DFT results

r²SCAN run on Hf4V3Mn5 (Amm2) finished: elastic stiffness constant C44 = 79.6 GPa, elastic stiffness constant C55 = 51.8 GPa, elastic stiffness constant C66 = 53.6 GPa
r²SCAN run on HfTi2AlC (P4/mmm) finished: elastic stiffness constant C11 = 307 GPa, elastic stiffness constant C12 = 89.0 GPa, elastic stiffness constant C13 = 76.8 GPa, elastic stiffness constant C33 = 334 GPa, elastic stiffness constant C44 = 74.6 GPa, elastic stiffness constant C66 = 98.4 GPa
r²SCAN run on SrMgP2O7 (P2_1/c) finished: elastic stiffness constant C44 = 39.1 GPa, elastic stiffness constant C55 = 45.6 GPa, elastic stiffness constant C66 = 52.7 GPa, elastic stiffness constant C15 = -14.8 GPa, elastic stiffness constant C25 = -14.2 GPa, elastic stiffness constant C35 = 0.1 GPa
r2SCAN+rVV10 run on TeSe5 (C2) finished: elastic stiffness constant C44 = 25.1 GPa, elastic stiffness constant C55 = 23.8 GPa, elastic stiffness constant C66 = 8.8 GPa, elastic stiffness constant C15 = 7.6 GPa, elastic stiffness constant C25 = -8.6 GPa, elastic stiffness constant C35 = 1.0 GPa
r²SCAN run on Ca3ScRh8 intermetallic (R3m) finished: elastic stiffness constant C11 = 228 GPa, elastic stiffness constant C12 = 109 GPa, elastic stiffness constant C13 = 106 GPa, elastic stiffness constant C33 = 240 GPa, elastic stiffness constant C44 = 49.5 GPa, elastic stiffness constant C14 = -12.9 GPa
r2SCAN+rVV10 run on Te2Br (Pnma) finished: elastic stiffness constant C11 = 25.1 GPa, elastic stiffness constant C12 = 9.7 GPa, elastic stiffness constant C13 = 12.8 GPa, elastic stiffness constant C22 = 70.0 GPa, elastic stiffness constant C23 = 22.8 GPa, elastic stiffness constant C33 = 33.4 GPa
r²SCAN run on yttrium silver fluoride YAg6F12 (R-3) finished: elastic stiffness constant C15 = -2.5 GPa
r²SCAN run on TiAu6In intermetallic (C2/m) finished: elastic stiffness constant C11 = 199 GPa, elastic stiffness constant C12 = 130 GPa, elastic stiffness constant C13 = 116 GPa, elastic stiffness constant C22 = 168 GPa, elastic stiffness constant C23 = 132 GPa, elastic stiffness constant C33 = 153 GPa
r²SCAN run on TiMn4Ga intermetallic (C2/m) finished: elastic stiffness constant C44 = 94.4 GPa, elastic stiffness constant C55 = 61.9 GPa, elastic stiffness constant C66 = 92.1 GPa, elastic stiffness constant C15 = 32.3 GPa, elastic stiffness constant C25 = -2.6 GPa, elastic stiffness constant C35 = -49.9 GPa
r2SCAN+rVV10 run on C4H12O3P2 (C2/c) finished: elastic stiffness constant C11 = 23.6 GPa, elastic stiffness constant C12 = 6.0 GPa, elastic stiffness constant C13 = 8.3 GPa, elastic stiffness constant C22 = 21.3 GPa, elastic stiffness constant C23 = 9.2 GPa, elastic stiffness constant C33 = 21.3 GPa
r2SCAN+rVV10 run on antiperovskite Nd3SnN (Pm-3m) finished: elastic stiffness constant C11 = 177 GPa, elastic stiffness constant C12 = 42.9 GPa, elastic stiffness constant C44 = 49.2 GPa
r2SCAN+rVV10 run on Ba2ScAlTe5 (Cmc21) finished: elastic stiffness constant C44 = 12.6 GPa, elastic stiffness constant C55 = 31.1 GPa, elastic stiffness constant C66 = 21.8 GPa
r²SCAN run on barium strontium oxide Ba3Sr4O7 (Immm) finished: elastic stiffness constant C11 = 144 GPa, elastic stiffness constant C12 = 47.9 GPa, elastic stiffness constant C13 = 55.0 GPa, elastic stiffness constant C22 = 152 GPa, elastic stiffness constant C23 = 48.6 GPa, elastic stiffness constant C33 = 144 GPa
r²SCAN run on scandium rhodium silicide ScRh2Si (Cmcm) finished: elastic stiffness constant C11 = 230 GPa, elastic stiffness constant C12 = 136 GPa, elastic stiffness constant C13 = 123 GPa, elastic stiffness constant C22 = 253 GPa, elastic stiffness constant C23 = 136 GPa, elastic stiffness constant C33 = 369 GPa
r²SCAN run on lanthanum rhodium germanide La2Rh3Ge5 (Ibam) finished: elastic stiffness constant C11 = 208 GPa, elastic stiffness constant C12 = 92.3 GPa, elastic stiffness constant C13 = 98.3 GPa, elastic stiffness constant C22 = 203 GPa, elastic stiffness constant C23 = 93.8 GPa, elastic stiffness constant C33 = 158 GPa
r2SCAN+U run on lanthanum nickel oxide LaNiO3 (Pm-3m) finished: elastic stiffness constant C11 = 370 GPa, elastic stiffness constant C12 = 103 GPa, elastic stiffness constant C44 = 99.8 GPa